Compound; Space group; Case; Theory; Remark; Result; measured
TaW5; Cmmm, #65; -; r²SCAN+D3(BJ); -; volume 16.0 Å3/atom; -
titanium(IV) sulfide; C2/m, #12; with the lattice vectors of ZrS2; LDA (VWN); -; calculated direct band gap 0.288 eV; -
Ta3MoSi2; Cmmm; -; LDA; -; density of states N(E) averaged over approximately EF ± 0.2 eV 0.629 states/eV per atom; -
Li2TaBiO6; R3, #146; +1% equibiaxial strain in (0001); r²SCAN; -; "lattice parameter a 5.264 angstrom; unit-cell parameter c 13.92 angstrom; crystallographic density Dx 7.455 g/cm³; mean distance to the closest neighbouring atom 1.984 angstrom; shortest bond length from Ta to its first coordination sphere 1.944 angstrom; d_max from Ta to its first coordination shell 2.037 angstrom"; -
In4TeSeS2; R3m, #160; -; rVV10; without LO-TO splitting; top zone-centre optical mode 241 1/cm; -
SnSi5; P3m1, #156; -; PBEsol; -; wavenumber of the lowest-lying optical phonon at the Brillouin zone centre (negative if imaginary) 64.17 1/cm; -
GeSi3; P2/m; -; r²SCAN+SOC; -; calculated band gap Eg 0.38 eV; -
TaAs; P-6m2; -; vdW-DF3-opt2; -; volume 17.2 Å3/atom; -
Mg5S3Se2; I-4m2, #119; -; PBEsol; -; "wavenumber of the lowest-lying optical phonon at the Brillouin zone centre (negative if imaginary) 57.56 1/cm; average electronic part of the relative permittivity 4.408; isotropically averaged refractive index n(λ → ∞) 2.100; ne − no -0.002"; -
GaNH2; P3m1, #156; -; DD-RSH-CAM; -; calculated direct band gap 6.204 eV; -
Sn2GeSiO8; C2/m, #12; -; HSE12s; -; calculated direct band gap 3.868 eV; -
LiNbO3-type lithium metatantalate; -; -; GW (G₀W₀@PBEsol); -; calculated direct band gap 5.574 eV; smallest direct gap = 4.9 eV (298 K)